NbI4 (Cmc21): calculated and measured properties

### Formation energy
| source | value | notes |
|---|---|---|
| r²SCAN+D4 | -0.578 eV/atom | calculated |
| r²SCAN+rVV10 | -0.573 eV/atom | calculated |
| experiment | -260 kJ/mol, or -0.539 eV/atom | formation enthalpy |

### Density
| source | value | notes |
|---|---|---|
| r²SCAN+rVV10 | 5.49 g/cm³ | calculated |
| r²SCAN+D4 | 5.3 g/cm³ | calculated |
| experiment | 5.64 g/cm³ | - |